Computed values

At the HSE06 level, nitrogen vacancy near the Si2N2O/Si(001) interface (layer: amorphous Si2N2O, distance from interface 2: 3.2 Å, bonded atoms: 3 Si) (remark: one site in one model) shows a M_tot (spin) for charge state 0 of 1 Bohr magnetons, a shortest distance between Si atoms on opposite sides of the vacancy, charge state 0 of 2.50 Å and a Hirshfeld spin population of the most spin-polarized atom, Si, charge state 0 of 0.45 Bohr magnetons. At the HSE06 level, the oxygen vacancy complexed with 2 F in the vicinity of the interface of amorphous Al2O3 with bixbyite-type In2O3(001) (7.3 Å from interface 1, on the bixbyite In2O3 side) (remark: one site in one model) shows a M_tot (spin) for charge state 0 of 0.00 Bohr magnetons. At the HSE06 level, V_O defect in the interface region of Al2O3 on GaN(0001) (Al2O3/GaN interface #2 (N-polar, (000-1)), 3.2 Å on the amorphous Al2O3 side, bonded to 3 Al) (remark: one site in one model) shows a M_tot (spin) for charge state +1 of 1 Bohr magnetons, a shortest distance between Al atoms on opposite sides of the vacancy, charge state +1 of 3.34 Å and a Hirshfeld spin population of the most spin-polarized atom, Al, charge state +1 of 0.42 Bohr magnetons. At the HSE06 level, a C dangling bond (backed by three Si) with P in place of the C near the interface of SiO2 on the polar faces of 4H-SiC (0.9 Å into the 4H-SiC from interface 2, the C face, (000-1), of 4H-SiC against SiO2) (remark: one site in one model) shows a M_tot (spin) for charge state 0 of 0.00 Bohr magnetons, a minimum bond length at the P atom (P–Si bond), charge state 0 of 2.171 Å and an IAO charge of the P atom, charge state 0 of -0.29 e. According to HSE06, a Si dangling bond (backed by one Ge, one O and one Si) with added OH near the interface of HfO2/SiO2 on Si0.75Ge0.25(001) strained to Si (0.6 Å below interface 1 on the Si0.75Ge0.25 side, top SiO2/Si0.75Ge0.25(001) interface) (remark: one site in one model) has a M_tot (spin) for charge state 0 of 0.00 Bohr magnetons. At the HSE06 level, extra O atom at an interstitial site near the amorphous HfO2/amorphous SiO2 interface (0.3 Å inside a-HfO2 from interface 2, coordinated by 2 O (q = +2) or by 1 Hf and 1 Si (q = -2)) (remark: one site in one model) shows a M_tot (spin) for charge state +1 of 1 Bohr magnetons, a distance from the O atom to its nearest bonded neighbour, O, charge state +1 of 1.324 Å, an IAO charge of the O atom, charge state +1 of -0.11 e and a Hirshfeld spin population of the most spin-polarized atom, O, charge state +1 of 0.64 Bohr magnetons. At the HSE06 level, near-interface oxygen vacancy in a-Al2O3/a-InGa3Zn2O8 (layer: amorphous Al2O3, distance from interface 1: 3.2 Å, bonded atoms: 4 Al) (remark: one site in one model) shows a M_tot (spin) for charge state 0 of 0.00 Bohr magnetons and a shortest distance between Al atoms on opposite sides of the vacancy, charge state 0 of 2.59 Å. At the HSE06 level, a vacancy of As beside a vacancy of As in free-standing monolayer arsenene (buckled honeycomb) (remark: may be a broken-symmetry spin state; such sites, shapes and spins missed their lab check) shows a total magnetic moment (spin only) in charge state -2 of 0.0 Bohr magnetons. At the HSE06 level, an O vacancy with added N near the interface of amorphous Al2O3 on amorphous In3GaZn2O8 (5.2 Å into the amorphous Al2O3 from interface 1) (remark: one site in one model) shows a M_tot (spin) for charge state -1 of 0.00 Bohr magnetons, a minimum bond length at the N atom (N–Al bond), charge state -1 of 1.801 Å and an IAO charge of the N atom, charge state -1 of -1.16 e. At the HSE06 level, Si_3≡Si• + Cl near the Al2O3/Si(001) interface (at a depth of 0.9 Å in Si, measured from interface 1 between its upper (001) face and Al2O3) (remark: one site in one model; the passivant doesn't stay bonded at the defect; the defect moves or rebonds away from this site) shows a M_tot (spin) for charge state -2 of 0.00 Bohr magnetons, a minimum bond length at the Cl atom (Cl–Si bond), charge state -2 of 2.368 Å and an IAO charge of the Cl atom, charge state -2 of -0.38 e. At the HSE06 level, O on Se's site in free-standing monolayer WSSe (Janus 2H) (remark: such sites, shapes and spins missed their lab check) shows a total magnetic moment (spin only) in charge state 0 of 0.0 Bohr magnetons, a minimum O–W distance for defect charge 0 of 2.05 Å and a net Bader charge of O in the 0 charge state of -1.16 e. According to HSE06-D3(BJ) on r²SCAN+rVV10 geometries, one C atom on free-standing monolayer h-BN with a single N vacancy (the relaxed defect's two sides differ, and one is called the upper, where it lands from above) has a total spin moment Ms of 1 Bohr magnetons and a calculated Γ–Γ electronic gap with 71 membrane atoms per supercell of 2.13 eV. According to HSE06, O vacancy with added Cl near the amorphous Al2O3/amorphous InGaZnO4 interface (0.7 Å from interface 2 on the amorphous InGaZnO4 side) (remark: one site in one model) has a M_tot (spin) for charge state +1 of 0.00 Bohr magnetons, a minimum bond length at the Cl atom (Cl–Al bond), charge state +1 of 2.192 Å and an IAO charge of the Cl atom, charge state +1 of -0.17 e. According to HSE06, adsorbed In atom (In_ad) on free-standing monolayer 1T-HfS2 (remark: such sites, shapes and spins missed their lab check) has a total magnetic moment (spin only) in charge state +2 of 1 Bohr magnetons, a minimum In–S distance for defect charge +2 of 2.62 Å, a height of the In atom above the outermost atomic plane (q = +2) of 1.66 Å, a net Bader charge of In in the +2 charge state of 1.08 e, a total magnetic moment (spin only) in charge state +1 of 0.0 Bohr magnetons and a minimum In–S distance for defect charge +1 of 3.00 Å. At the r²SCAN level, an extra Ag atom in hydrogenated amorphous silicon, with 10% H (charge -1, mean over cells' lowest sites) (remark: a learned potential made the glass) shows a total magnetization of 0 Bohr magnetons. According to HSE06, B-for-S substitution in a freestanding 2H-phase MoS2 monolayer (remark: such sites, shapes and spins missed their lab check) has a total magnetic moment (spin only) in charge state -1 of 0.0 Bohr magnetons, a minimum B–Mo distance for defect charge -1 of 2.10 Å and a net Bader charge of B in the -1 charge state of -0.25 e.